{"compound": "the reaction CH2CH* → C2H2* + H* on Al/Ni-terminated NiAl(110)", "method": "r²SCAN+rVV10//rev-vdW-DF2", "remark": "the same calculation in rev-vdW-DF2 missed its lab check", "barrier height from the adsorbed reactant to the transition state [eV]": 0.50}
{"compound": "RuCl2(a) → RuCl(a) + Cl(a) on the (110) face of CsCl-prototype RuSi terminated by both Ru and Si", "method": "r²SCAN+rVV10//rev-vdW-DF2", "remark": "the same calculation in rev-vdW-DF2 missed its lab check", "barrier height from the adsorbed reactant to the transition state [eV]": 0.88}
{"compound": "CHNH(a) → CNH(a) + H(a) on the Ru(10-11) facet", "method": "optB88-vdW//rev-vdW-DF2", "remark": "the same calculation in rev-vdW-DF2 missed its lab check", "barrier height from the adsorbed reactant to the transition state [eV]": 0.83}
{"compound": "*Al(CH3)2ClF → *Al(CH3)2Cl + *F on the Al/Ir-terminated IrAl(110) facet", "method": "optB88-vdW//rev-vdW-DF2", "remark": "the same calculation in rev-vdW-DF2 missed its lab check", "barrier height from the adsorbed reactant to the transition state [eV]": 0.95}
{"compound": "reaction Ru(dmbd)(CO)2* → Ru(dmbd)(CO)* + CO* on Al-terminated RuAl(100)", "system": "dmbd: 2,3-dimethylbutadiene", "method": "r²SCAN+rVV10//rev-vdW-DF2", "remark": "the same calculation in rev-vdW-DF2 missed its lab check", "barrier height from the adsorbed reactant to the transition state [eV]": 0.38}
{"compound": "the reaction SiHF3* → SiHF2* + F* on Si-terminated TaSi2(10-12)", "method": "r²SCAN+rVV10//rev-vdW-DF2", "remark": "the same calculation in rev-vdW-DF2 missed its lab check; a lower path, on which other bonds change too, may exist", "barrier height from the adsorbed reactant to the transition state [eV]": 0.83, "energy of the activated complex relative to the reactant in the gas phase [eV]": 0.57}
{"compound": "decomposition of adsorbed SiCl3CH3 to adsorbed SiCl2CH3 and adsorbed Cl on the silicon-terminated (10-11) face of hexagonal MoSi2", "method": "r²SCAN+rVV10//rev-vdW-DF2", "remark": "the same calculation in rev-vdW-DF2 missed its lab check", "barrier height from the adsorbed reactant to the transition state [eV]": 0.99, "energy of the activated complex relative to the reactant in the gas phase [eV]": 0.51}
{"compound": "cleavage of hydrogen from surface-bound AlHI, with AlI and H both staying adsorbed, on Al3Ta(110) terminated by aluminum", "method": "optB88-vdW//rev-vdW-DF2", "remark": "the same calculation in rev-vdW-DF2 missed its lab check; the top lies below the separated reactants or products", "barrier height from the adsorbed reactant to the transition state [eV]": 0.51}
{"compound": "the reaction CH3CHCH2* → CH2CHCH2* + H* on Co/Si-terminated CoSi(100)", "method": "rev-vdW-DF2", "remark": "this method missed its lab check", "barrier height from the adsorbed reactant to the transition state [eV]": 0.61, "energy of the activated complex relative to the reactant in the gas phase [eV]": -0.71}
{"compound": "cleavage of fluorine from surface-bound SiFI2, with SiI2 and F both staying adsorbed, on NbSi2(10-12) terminated by silicon", "method": "RPBE//rev-vdW-DF2", "barrier height from the adsorbed reactant to the transition state [eV]": 0.58}
{"compound": "reaction SiN(C(CH3)(NCH(CH3)2))(CH(CH3)2)* → iPr-amd* + Si* on Cu(111)", "system": "iPr-amd: N,N'-diisopropylacetamidinate", "method": "RPBE//rev-vdW-DF2", "barrier height from the adsorbed reactant to the transition state [eV]": 1.40}
{"compound": "CH2CHCH(a) → CH2CHC(a) + H(a) on the Ir(111) facet", "method": "RPBE//rev-vdW-DF2", "barrier height from the adsorbed reactant to the transition state [eV]": 0.35}
{"compound": "the reaction CH3CHCO* → CH2CHCO* + H* on Co(0001)", "method": "r²SCAN+rVV10//rev-vdW-DF2", "remark": "the same calculation in rev-vdW-DF2 missed its lab check", "barrier height from the adsorbed reactant to the transition state [eV]": 0.56, "energy of the activated complex relative to the reactant in the gas phase [eV]": -1.10}
{"compound": "the reaction Mo(N(CH3)2)4* → Mo(N(CH3)2)3* + N(CH3)2* on Mo(110) precovered with 11.4 O per nm²", "system": "1.75 nm² cell", "method": "r²SCAN+rVV10//rev-vdW-DF2", "remark": "the same calculation in rev-vdW-DF2 missed its lab check on clean surfaces' barriers; includes a transfer of charge that depends on the cell, and is probably overstated; an adsorbed state may be short-lived; it may split as it lands; the layer has a lower arrangement that the search missed; the saddle has no imaginary mode on a rigid slab; the layer rearranges into a higher form than its reference, and a lower one may exist; getting through the layer probably has a higher barrier", "barrier height from the adsorbed reactant to the transition state [eV]": 0.13}
{"compound": "formation of Ti* and Br* from TiBr* on a γ-TiAl(110) slab terminated by its Al layer", "method": "r²SCAN+rVV10//rev-vdW-DF2", "remark": "the same calculation in rev-vdW-DF2 missed its lab check; the energy of spin polarization is rev-vdW-DF2's; the slab's lower magnetic state isn't used", "barrier height from the adsorbed reactant to the transition state [eV]": 1.01}
{"compound": "CH3C(C)CH3* dissociation to CH3C(C)CH2* and H* on the Mo/N termination of β-Mo2N(001)", "method": "rev-vdW-DF2", "remark": "this method missed its lab check", "barrier height from the adsorbed reactant to the transition state [eV]": 0.68}
{"compound": "the reaction SiF4* → SiF3* + F* on Ni/Si-terminated NiSi(010) (axes b < a < c)", "method": "r²SCAN+rVV10//rev-vdW-DF2", "remark": "the same calculation in rev-vdW-DF2 missed its lab check", "barrier height from the adsorbed reactant to the transition state [eV]": 0.70, "energy of the activated complex relative to the reactant in the gas phase [eV]": 0.43}
{"compound": "surface reaction CH3N(C)CH2CN(CH)CH3_ads → CH3N(C)CH2C_ads + CH3NCH_ads over Ni(111)", "method": "optB88-vdW//rev-vdW-DF2", "remark": "the same calculation in rev-vdW-DF2 missed its lab check", "barrier height from the adsorbed reactant to the transition state [eV]": 0.52}
{"compound": "the reaction SiClF2* → SiClF* + F* on Si-terminated NiSi2(111)", "method": "r²SCAN+rVV10//rev-vdW-DF2", "remark": "the same calculation in rev-vdW-DF2 missed its lab check", "barrier height from the adsorbed reactant to the transition state [eV]": 1.10}
{"compound": "reaction Cu(hfac)(vtms)* → Cu(vtms)* + hfac* on Al-terminated θ-CuAl2(001) precovered with 21.9 Cu per nm²", "system": "1.83 nm² cell, hfac: hexafluoroacetylacetonate, vtms: vinyltrimethylsilane, SiC5H12", "method": "rev-vdW-DF2", "remark": "this method missed its lab check on clean surfaces' barriers; the surface itself rearranges; the layer rearranges into a lower form than its reference; it may split as it lands; the saddle has no imaginary mode on a rigid slab; counts from the reactant's rearranged layer; the layer is metastable", "barrier height from the adsorbed reactant to the transition state [eV]": 0.08}
{"compound": "cleavage of iodine from surface-bound AlBrI2, with AlBrI and I both staying adsorbed, on Al3Ti(110) terminated by aluminum", "method": "r²SCAN+rVV10//rev-vdW-DF2", "remark": "the same calculation in rev-vdW-DF2 missed its lab check", "barrier height from the adsorbed reactant to the transition state [eV]": 0.03, "energy of the activated complex relative to the reactant in the gas phase [eV]": -2.39}
{"compound": "reaction HCl* → Cl* + H* on Si-terminated CoSi2(111) precovered with 2.0 Co(Cp) per nm²", "system": "1.49 nm² cell", "method": "r²SCAN+rVV10//rev-vdW-DF2", "remark": "the same calculation in rev-vdW-DF2 missed its lab check on clean surfaces' barriers; the barrier may be too low, as DFT didn't follow the whole path", "barrier height from the adsorbed reactant to the transition state [eV]": 0.02, "ETS − E(separately adsorbed products) [eV]": 1.19}
{"compound": "the reaction Al(C2H5)(EtCp)* → Al(EtCp)* + C2H5* on Al/Co-terminated CoAl(110)", "method": "rev-vdW-DF2", "remark": "this method missed its lab check; the program warned about an electronic state", "barrier height from the adsorbed reactant to the transition state [eV]": 1.24}
{"compound": "*CH3CH(CH3)CH3 → *CH3CH(CH2)CH3 + *H on the Al/Sc-terminated Al3Sc(111) facet", "method": "RPBE//rev-vdW-DF2", "remark": "the reactant is unbound in this method, so this means little", "barrier height from the adsorbed reactant to the transition state [eV]": 1.65}
{"compound": "the reaction CH3CNHCH3* → CH3CNHCH2* + H* on Ni-terminated δ-Ni2Si(100) (axes b < a < c)", "method": "RPBE//rev-vdW-DF2", "barrier height from the adsorbed reactant to the transition state [eV]": 0.83}
{"compound": "the reaction SiH3Cl* → SiH3* + Cl* on Si-terminated C54-TiSi2(111) precovered with 10.3 Cl per nm²", "system": "1.36 nm² cell", "method": "r²SCAN+rVV10//rev-vdW-DF2", "remark": "the same calculation in rev-vdW-DF2 missed its lab check on clean surfaces' barriers; the surface itself rearranges; the layer rearranges into a lower form than its reference; the layer has a lower arrangement that the search missed; the barrier may be too high, as the path starts above the reactants' lowest state; counts from the reactant's rearranged layer; the top may be too high, as its layer is in a higher form than the reactant's; may include a further rebuilding of the surface", "barrier height from the adsorbed reactant to the transition state [eV]": 2.45, "ETS − E(separately adsorbed products) [eV]": 1.77}
{"compound": "the reaction HCHO* → HCO* + H* on Si-terminated PtSi(011) (axes b < a < c)", "method": "optB88-vdW//rev-vdW-DF2", "remark": "the same calculation in rev-vdW-DF2 missed its lab check", "barrier height from the adsorbed reactant to the transition state [eV]": 1.51, "energy of the activated complex relative to the reactant in the gas phase [eV]": -0.51}
{"compound": "the reaction Ir(CH2CHCH2)3* → Ir(CH2CHCH2)2(CH2CHCH)* + H* on Si-terminated IrSi(011) (axes b < a < c)", "method": "RPBE//rev-vdW-DF2", "barrier height from the adsorbed reactant to the transition state [eV]": 1.16, "energy of the activated complex relative to the reactant in the gas phase [eV]": 0.50}
{"compound": "reaction Al(Me-amd)* → Al* + Me-amd* on Rh(111)", "system": "Me-amd: N,N'-dimethylacetamidinate", "method": "optB88-vdW//rev-vdW-DF2", "remark": "the same calculation in rev-vdW-DF2 missed its lab check", "barrier height from the adsorbed reactant to the transition state [eV]": 0.79}
{"compound": "SiH2Cl(ads) → SiH2(ads) + Cl(ads) on Si-terminated tetragonal WSi2(112)", "method": "rev-vdW-DF2", "remark": "this method missed its lab check", "barrier height from the adsorbed reactant to the transition state [eV]": 0.52}
{"compound": "reaction TaCpN* → TaN* + (Cp)* on N-terminated ε-TaN(10-11)", "method": "RPBE//rev-vdW-DF2", "barrier height from the adsorbed reactant to the transition state [eV]": 2.93}
{"compound": "*AlHF2 → *AlHF + *F on the Al/Rh-terminated RhAl(110) facet", "method": "RPBE//rev-vdW-DF2", "barrier height from the adsorbed reactant to the transition state [eV]": 1.10, "energy of the activated complex relative to the reactant in the gas phase [eV]": -0.93}